Compound  System  Method  Remark  Result
non-crystalline InGaZnO$_4$  Ga atom (bonded to 4 O; 3.92 Å from the defect) at an O vacancy holding one H (charge -1; as H on metal; the missing O was bonded to 1 In and 2 Zn; nearest metals Zn at 1.9 Å, In at 2.2 Å, Zn at 2.4 Å, Ga at 3.0 Å and Zn at 3.5 Å)  HSE06 on r2SCAN geometries  such values missed their lab check; a learned potential made the glass; metals trap two of the electrons, and in HSE06 such forms are almost never as stable as charge +1  ⁷¹Ga QCC (C_Q) 16.3 MHz
amorphous indium gallium zinc oxide with an atomic ratio of In:Ga:Zn = 2:2:1  Ga atom (bonded to 5 O; 4.00 Å from the defect) at interstitial H (charge +1; as a hydroxyl; nearest metals Zn at 2.4 Å, In at 2.4 Å, Zn at 2.6 Å, Ga at 2.7 Å and Zn at 2.9 Å)  r²SCAN  such values missed their lab check; a learned potential made the glass  ⁷¹Ga QCC (C_Q) 8.5 MHz; quadrupolar asymmetry 0.55
amorphous gallium-zinc oxide (5:1 Ga:Zn)  Ga atom (bonded to 4 O; 2.49 Å from the defect) at an O vacancy (charge 0; the missing O was bonded to 3 Ga; nearest metals Ga at 1.5 Å, Ga at 1.9 Å, Ga at 2.5 Å, Ga at 3.1 Å and Ga at 3.5 Å)  HSE06 on r2SCAN geometries  such values missed their lab check; a learned potential made the glass  ⁷¹Ga QCC (C_Q) -26.5 MHz
amorphous indium gallium zinc oxide with an atomic ratio of In:Ga:Zn = 4:2:3  Ga atom (bonded to 4 O; 3.01 Å from the defect) at interstitial H (charge +1; as a hydroxyl; nearest metals Zn at 2.3 Å, Zn at 2.4 Å, Zn at 2.4 Å, In at 2.5 Å and Ga at 3.0 Å)  r²SCAN  such values missed their lab check; a learned potential made the glass  ⁷¹Ga QCC (C_Q) 18.1 MHz; quadrupolar asymmetry 0.77
non-crystalline Ga$_2$O$_3$  Ga atom (bonded to 5 O; to 4 O without the defect; 3.35 Å from the defect) at an O vacancy (charge +2; the missing O was bonded to 3 Ga; nearest metals Ga at 2.3 Å, Ga at 2.4 Å, Ga at 2.7 Å, Ga at 3.0 Å and Ga at 3.3 Å)  r²SCAN  such values missed their lab check; a learned potential made the glass  ⁷¹Ga QCC (C_Q) 17.7 MHz; quadrupolar asymmetry 0.49
amorphous indium gallium zinc oxide with an atomic ratio of In:Ga:Zn = 2:1:2  Ga atom (bonded to 4 O; 3.36 Å from the defect) at interstitial H (charge -1; as H on metal; nearest metals Zn at 1.5 Å, Zn at 1.9 Å, Zn at 2.3 Å, In at 2.7 Å and Zn at 3.3 Å)  LAK on r2SCAN geometries  such values missed their lab check; a learned potential made the glass; usually not the lowest form at this charge; includes a lasting rearrangement of the glass; the sign means little, as η is near 1  ⁷¹Ga QCC (C_Q) -8.6 MHz
amorphous indium gallium zinc oxide with an atomic ratio of In:Ga:Zn = 3:2:1  Ga atom (bonded to 6 O; to 5 O without the defect; 3.34 Å from the defect) at interstitial H (charge -1; as a hydroxyl; nearest metals Ga at 2.4 Å, Zn at 2.6 Å, In at 2.7 Å, Ga at 2.8 Å and In at 2.9 Å)  r²SCAN  such values missed their lab check; a learned potential made the glass; it may ionize in a larger cell; metals trap two of the electrons, and in HSE06 such forms are almost never as stable as charge +1  ⁷¹Ga QCC (C_Q) -10.0 MHz; quadrupolar asymmetry 0.82
amorphous indium gallium zinc oxide with an atomic ratio of In:Ga:Zn = 1:3:2  Ga atom (with a share of the trapped electrons; neighbours O at 1.85, 1.91 and 1.99 Å; nearest metal Zn at 2.33 Å; 3.67 Å from the defect) at interstitial H (charge -1; as a hydroxyl; nearest metals Ga at 2.5 Å, Zn at 2.5 Å, Ga at 2.6 Å, In at 3.0 Å and Zn at 3.4 Å)  r²SCAN  such values missed their lab check; a learned potential made the glass; metals trap two of the electrons, and in HSE06 such forms are almost never as stable as charge +1  ⁷¹Ga QCC (C_Q) -29.8 MHz; quadrupolar asymmetry 0.71
amorphous indium gallium zinc oxide with an atomic ratio of In:Ga:Zn = 1:3:6  Ga atom (bonded to 4 O; 3.25 Å from the defect) at an O vacancy holding one H (charge -1; as H on metal; the missing O was bonded to 1 In, 1 Ga and 1 Zn; nearest metals Ga at 2.1 Å, Zn at 2.3 Å, Zn at 3.1 Å, In at 3.4 Å and Zn at 3.5 Å)  r²SCAN  such values missed their lab check; a learned potential made the glass; it may ionize in a larger cell; metals trap two of the electrons, and in HSE06 such forms are almost never as stable as charge +1  ⁷¹Ga QCC (C_Q) -11.4 MHz; quadrupolar asymmetry 0.80
amorphous In-Ga oxide (In:Ga = 1:5)  Ga atom (bonded to 4 O; 3.11 Å from the defect) at interstitial H (charge -1; as H on metal; nearest metals Ga at 1.7 Å, In at 2.0 Å, Ga at 3.1 Å, Ga at 3.2 Å and Ga at 3.2 Å)  LAK on r2SCAN geometries  such values missed their lab check; a learned potential made the glass; usually not the lowest form at this charge; includes a lasting rearrangement of the glass  ⁷¹Ga QCC (C_Q) 19.2 MHz
amorphous indium gallium zinc oxide with an atomic ratio of In:Ga:Zn = 1:2:1  Ga atom (bonded to 4 O at 1.77 to 1.90 Å), quenched sample no. 4, free of defects  r2SCAN with semicore states  such values missed their lab check; a learned potential made the glass  ⁷¹Ga QCC (C_Q) 26.7 MHz
amorphous indium gallium zinc oxide with an atomic ratio of In:Ga:Zn = 2:1:1  Ga atom (bonded to 4 O; 2.71 Å from the defect) at interstitial H (charge -1; as H on metal; nearest metals Zn at 1.7 Å, In at 2.0 Å, Ga at 2.7 Å, In at 3.2 Å and In at 3.3 Å)  HSE06 on r2SCAN geometries  such values missed their lab check; a learned potential made the glass; usually not the lowest form at this charge  ⁷¹Ga QCC (C_Q) -23.5 MHz